| compound | system | method | remark | C_Q (e²qQ/h) of ⁷¹Ga [MHz] | electric field gradient asymmetry parameter |
|---|---|---|---|---|---|
| Ga₂O₃ in the amorphous state | Ga atom (bonded to 4 O; 3.99 Å from the defect) at an O vacancy holding one H (charge +1; as H on metal; the missing O was bonded to 3 Ga; nearest metals Ga at 1.9 Å, Ga at 2.2 Å, Ga at 2.2 Å, Ga at 3.2 Å and Ga at 3.4 Å) | r2SCAN | such values missed their lab check; a learned potential made the glass | 13.1 | 0.85 |
| amorphous Ga-Zn oxide (Ga:Zn = 5:1) | Ga atom (bonded to 4 O; 2.59 Å from the defect) at an O vacancy (charge 0; the missing O was bonded to 3 Ga; nearest metals Ga at 1.4 Å, Ga at 1.6 Å, Ga at 2.6 Å, Ga at 3.3 Å and Ga at 3.3 Å) | r2SCAN | such values missed their lab check; a learned potential made the glass; includes a lasting rearrangement of the glass | 19.9 | 0.49 |